| Compound | System | Theory | Remark | Result |
|---|---|---|---|---|
| α-cristobalite SiO2(101) slab bearing 4.9 single silanols (≡Si-OH) per square nanometer of surface | band of the Hf-O stretch of OH bonded to Hf (mixed with the motion of the slab's own bonds; the highest in wavenumber of 3 such; one mode per cell) at the reacting site before the step Hf-O-H* + ZrCl4 → Hf-O-ZrCl3* + HCl (earlier: HfCl4 binds at O-H and loses Cl as HCl, then H2O replaces the grafted group's Cl with OH, releasing HCl (three times)), 1.6 nm² per periodic cell | DFT-PBEsol | - | bond length averaged over the stretching bonds 1.914 angstrom |
| pristine Si(100) in the p(2×2) asymmetric-dimer structure | band of the symmetric C-H stretch of CH3 bonded to N (the higher in wavenumber of 2 such; one mode per cell) at the reacting site after the step Hf(NEtMe)4 → Hf(NEtMe)3* + NEtMe*, 1.2 nm² per periodic cell | DFT-PBEsol | the product may have lower forms | bond length averaged over the stretching bonds 1.108 angstrom |
| (10-10) face of AlN whose topmost Al atoms each carry one NH2 and whose topmost N atoms each carry one H | band of the Al-N stretch of NH2 bonded to Al (mixed with the motion of the slab's own bonds; 2 modes per cell) at the reacting site before the step N-H* + HfCl4 → N-HfCl3* + HCl, 0.9 nm² per periodic cell | HSE06-D3(BJ) | - | bond length averaged over the stretching bonds 1.828 angstrom |
| β-Si3N4(0001) with 6.0 NH2/nm² and 6.0 NH/nm² | band of the symmetric N-H stretch of NH2 bonded to Hf (one mode per cell) at the reacting site after the step N-HfCl3* + NH3 → N-HfCl2(NH2)* + HCl (earlier: HfCl4 binds at N-H and loses Cl as HCl), 1.5 nm² per periodic cell | r2SCAN+rVV10 | the product may have lower forms | bond length averaged over the stretching bonds 1.017 angstrom; Cartesian harmonic force constant k coupling the two atoms along their bond 40.2 eV/Å² |
| hydroxylated monoclinic HfO2(-111) slab carrying 2.3 terminal OH groups, 2.3 bridging OH groups and 2.3 H2O molecules per square nanometer | band of the free O-H stretch of hydrogen-bonded OH2 bonded to Hf (3 modes per cell), 1.3 nm² per periodic cell | DFT-PBEsol | - | bond length averaged over the stretching bonds 0.979 angstrom |
| clean Ru(0001) surface | band of the C-C stretch of CH bonded to two C and Ru (the 2nd highest in wavenumber of 4 such; one mode per cell) at the reacting site after the step aniline → NHPh* + H* (aniline dissociates at a bond to H), 1.0 nm² per periodic cell | rev-vdW-DF2 | the product may have lower forms | bond length averaged over the stretching bonds 1.448 angstrom |
| clean Si0.5Ge0.5(001)-2×1 | band of the antisymmetric Si-H stretch of SiH3 bonded to Si (one mode per cell) at the reacting site after the step SiH4(g) → SiH3* + H* (at the two atoms of one dimer (bare Si and bare Si)), 2.5 nm² cell | DFT-PBEsol | the product may have lower forms | bond length averaged over the stretching bonds 1.499 angstrom |
| hydroxyl-covered (0001) face of alpha-Al2O3 with 15.3 bridged OH groups/nm² | band of the symmetric Si-H stretch of SiH3 bonded to O (one mode per cell) at the reacting site after the step O-H* + SiH3(NSi2H6) → O-SiH3* + disilazane, 1.4 nm² per periodic cell | DFT-PBEsol | the product may have lower forms | bond length averaged over the stretching bonds 1.501 angstrom |
| mixed adlayer of H2S, SH and H on sphalerite-structure ZnS(110), formed by adsorbing one molecule per top-layer Zn and dissociating a third of the molecules | band of the S-H stretch of SH2 bonded to Zn (the 4th highest in wavenumber of 6 such; one mode per cell), 1.2 nm² per periodic cell | r2SCAN+rVV10 | - | bond length averaged over the stretching bonds 1.371 angstrom; Cartesian harmonic force constant k coupling the two atoms along their bond 19.7 eV/Å² |
| hydroxylated monoclinic ZrO2(-111) (bridging OH density 4.5 nm⁻²) | band of the O-H stretch of OH bonded to two Zr (4 modes per cell) at the reacting site before the step O-H* + MoO2Cl2 → O-MoO2Cl* + HCl, 1.3 nm² per periodic cell | rev-vdW-DF2 | - | bond length averaged over the stretching bonds 0.975 angstrom |